{"compound": "gas-phase reaction [Zn(SH)2]2 → 2 Zn(SH)2", "method": "CCSD(T)//PBE0-D3(BJ)", "remark": "not checked against measurements", "ΔH_diss(298 K) [kJ mol⁻¹]": 103.0}
{"compound": "gas-phase reaction [BCl2(NEtMe)]2 → 2 BCl2(NEtMe)", "method": "ωB97M(2)//PBE0-D3(BJ)", "remark": "not checked against measurements", "ΔH_diss(298 K) [kJ mol⁻¹]": 66.3}
{"compound": "gas-phase reaction [AlMe2(NMe2)]2 → 2 AlMe2(NMe2)", "method": "ωB97M-V//PBE0-D3(BJ)", "remark": "not checked against measurements", "ΔH_diss(298 K) [kJ mol⁻¹]": 231.2, "ΔG_r at 298 K and 1 bar [kJ mol⁻¹]": 163, "ΔG_r at 500 K and 1 bar [kJ mol⁻¹]": 121, "ΔG_r at 700 K and 1 bar [kJ mol⁻¹]": 80}
{"compound": "gas-phase reaction [Mg(Me-amd)2]2 → 2 Mg(Me-amd)2", "system": "Me-amd: N,N'-dimethylacetamidinato", "method": "r2SCAN-D4//PBE0-D3(BJ)", "remark": "not checked against measurements", "ΔH_diss(298 K) [kJ mol⁻¹]": 128.5}
{"compound": "the gas-phase reaction [Li(OtBu)]2 → 2 Li(OtBu)", "method": "ωB97M(2)//PBE0-D3(BJ)", "remark": "not checked against measurements", "ΔH_diss(298 K) [kJ mol⁻¹]": 235.8}
{"compound": "gas-phase reaction [Ta(OMe)5]2 → 2 Ta(OMe)5", "method": "ωB97M(2)//PBE0-D3(BJ)", "remark": "not checked against measurements", "ΔH_diss(298 K) [kJ mol⁻¹]": 168.6}
{"compound": "gas-phase reaction [AlMe2(SH)]2 → 2 AlMe2(SH)", "method": "PBE0-D3(BJ)", "remark": "not checked against measurements", "ΔH_diss(298 K) [kJ mol⁻¹]": 166.7, "reaction entropy at 298 K and 1 bar [J/(mol K)]": 212}
{"compound": "the gas-phase reaction [Ga(vinyl)3]2 → 2 Ga(vinyl)3", "method": "ωB97M-V//PBE0-D3(BJ)", "remark": "not checked against measurements; the dimer is a loose pair", "ΔH_diss(298 K) [kJ mol⁻¹]": 62.0, "ΔG_r at 298 K and 1 bar [kJ mol⁻¹]": 8, "ΔG_r at 500 K and 1 bar [kJ mol⁻¹]": -30, "ΔG_r at 700 K and 1 bar [kJ mol⁻¹]": -67}
{"compound": "the gas-phase reaction [La(OH)3]2 → 2 La(OH)3", "method": "PBE0-D3(BJ)", "remark": "not checked against measurements", "ΔH_diss(298 K) [kJ mol⁻¹]": 208.8, "reaction entropy at 298 K and 1 bar [J/(mol K)]": 174}
{"compound": "gas-phase reaction [Cu(OAc)]2 → 2 Cu(OAc)", "method": "ωB97M(2)//PBE0-D3(BJ)", "remark": "not checked against measurements", "ΔH_diss(298 K) [kJ mol⁻¹]": 395.2}
{"compound": "gas-phase reaction [Ti(NMe2)4]2 → 2 Ti(NMe2)4", "method": "ωB97M-V//PBE0-D3(BJ)", "remark": "not checked against measurements; the dimer is a loose pair", "ΔH_diss(298 K) [kJ mol⁻¹]": 27.1, "ΔG_r at 298 K and 1 bar [kJ mol⁻¹]": -30, "ΔG_r at 500 K and 1 bar [kJ mol⁻¹]": -72, "ΔG_r at 700 K and 1 bar [kJ mol⁻¹]": -114}
{"compound": "the gas-phase reaction Al2(CH3CH(CH2)CH3)6 → 2 Al(CH3CH(CH2)CH3)3", "method": "rev-vdW-DF2//PBE0-D3(BJ)", "remark": "not checked against measurements", "dissociation enthalpy ΔH_diss at 298 K [kJ mol⁻¹]": 60.2}
{"compound": "gas-phase reaction [InMe2Br]2 → 2 InMe2Br", "method": "ωB97M(2)//PBE0-D3(BJ)", "ΔH_diss(298 K) [kJ mol⁻¹]": 126.2}
{"compound": "gas-phase reaction [Sn(OEt)2]2 → 2 Sn(OEt)2", "method": "r2SCAN-D4//PBE0-D3(BJ)", "remark": "not checked against measurements", "ΔH_diss(298 K) [kJ mol⁻¹]": 165.9}
{"compound": "the gas-phase reaction [Y(vinyl)3]2 → 2 Y(vinyl)3", "method": "PBE0-D3(BJ)", "remark": "not checked against measurements", "ΔH_diss(298 K) [kJ mol⁻¹]": 203.6, "reaction entropy at 298 K and 1 bar [J/(mol K)]": 218}
{"compound": "the gas-phase reaction [Al(OSiMe3)3]2 → 2 Al(OSiMe3)3", "method": "ωB97M-V//PBE0-D3(BJ)", "remark": "not checked against measurements", "ΔH_diss(298 K) [kJ mol⁻¹]": 301.1, "ΔG_r at 298 K and 1 bar [kJ mol⁻¹]": 228, "ΔG_r at 500 K and 1 bar [kJ mol⁻¹]": 177, "ΔG_r at 700 K and 1 bar [kJ mol⁻¹]": 127}
{"compound": "gas-phase reaction Al2(N(CH3)2)6 → 2 Al(N(CH3)2)3", "method": "ωB97M(2)//PBE0-D3(BJ)", "remark": "not checked against measurements", "dissociation enthalpy ΔH_diss at 298 K [kJ mol⁻¹]": 196.7}
{"compound": "gas-phase reaction Cu4I4 → 4 CuI", "method": "r2SCAN-D4//PBE0-D3(BJ)", "remark": "not checked against measurements", "dissociation enthalpy ΔH_diss at 298 K [kJ mol⁻¹]": 775.9}
{"compound": "gas-phase reaction [Nb(OH)5]2 → 2 Nb(OH)5", "method": "CCSD(T)//PBE0-D3(BJ)", "remark": "not checked against measurements", "ΔH_diss(298 K) [kJ mol⁻¹]": 154.0}
{"compound": "gas-phase reaction [Sc(NMe2)3]2 → 2 Sc(NMe2)3", "method": "PBE0-D3(BJ)", "remark": "not checked against measurements", "ΔH_diss(298 K) [kJ mol⁻¹]": 248.7, "reaction entropy at 298 K and 1 bar [J/(mol K)]": 194}
{"compound": "gas-phase reaction [GeF2]2 → 2 GeF2", "method": "PBE0-D3(BJ)", "remark": "not checked against measurements", "ΔH_diss(298 K) [kJ mol⁻¹]": 89.0, "reaction entropy at 298 K and 1 bar [J/(mol K)]": 167}
{"compound": "the gas-phase reaction [Sc(NH2)3]2 → 2 Sc(NH2)3", "method": "r2SCAN-D4//PBE0-D3(BJ)", "remark": "not checked against measurements", "ΔH_diss(298 K) [kJ mol⁻¹]": 245.1}
{"compound": "gas-phase reaction [BPh3]2 → 2 BPh3", "method": "PBE0-D3(BJ)", "remark": "not checked against measurements; the dimer is a loose pair", "ΔH_diss(298 K) [kJ mol⁻¹]": 56.3, "reaction entropy at 298 K and 1 bar [J/(mol K)]": 200}
{"compound": "the gas-phase reaction Ru2Cl8 → 2 RuCl4", "method": "ωB97M-V//PBE0-D3(BJ)", "remark": "not checked against measurements; a ground state's spin is unsure; spin-contaminated", "dissociation enthalpy ΔH_diss at 298 K [kJ mol⁻¹]": 82.8}
{"compound": "gas-phase reaction [Pb(OMe)2]2 → 2 Pb(OMe)2", "method": "ωB97M(2)//PBE0-D3(BJ)", "remark": "not checked against measurements", "ΔH_diss(298 K) [kJ mol⁻¹]": 174.1}
{"compound": "gas-phase reaction [AlCl2(NEt2)]2 → 2 AlCl2(NEt2)", "method": "r2SCAN-D4//PBE0-D3(BJ)", "remark": "not checked against measurements", "ΔH_diss(298 K) [kJ mol⁻¹]": 273.0}
{"compound": "gas-phase reaction [InMe2(NEtMe)]2 → 2 InMe2(NEtMe)", "method": "CCSD(T)//PBE0-D3(BJ)", "remark": "not checked against measurements", "ΔH_diss(298 K) [kJ mol⁻¹]": 214.1}
{"compound": "gas-phase reaction [WI5]2 → 2 WI5", "method": "ωB97M(2)//PBE0-D3(BJ)", "remark": "not checked against measurements; a ground state's spin is unsure", "ΔH_diss(298 K) [kJ mol⁻¹]": 73.9}
{"compound": "gas-phase reaction [ZnCl(OH)]2 → 2 ZnCl(OH)", "method": "PBE0-D3(BJ)", "remark": "not checked against measurements", "ΔH_diss(298 K) [kJ mol⁻¹]": 165.3, "reaction entropy at 298 K and 1 bar [J/(mol K)]": 166}
{"compound": "gas-phase reaction [InCl2(SMe)]2 → 2 InCl2(SMe)", "method": "r2SCAN-D4//PBE0-D3(BJ)", "remark": "not checked against measurements", "ΔH_diss(298 K) [kJ mol⁻¹]": 173.1}
{"compound": "gas-phase reaction [Zr(OH)4]2 → 2 Zr(OH)4", "method": "r2SCAN-D4//PBE0-D3(BJ)", "remark": "not checked against measurements", "ΔH_diss(298 K) [kJ mol⁻¹]": 138.6}
{"compound": "gas-phase reaction [Lu(NEtMe)3]2 → 2 Lu(NEtMe)3", "method": "PBE0-D3(BJ)", "remark": "not checked against measurements", "ΔH_diss(298 K) [kJ mol⁻¹]": 255.1, "reaction entropy at 298 K and 1 bar [J/(mol K)]": 209}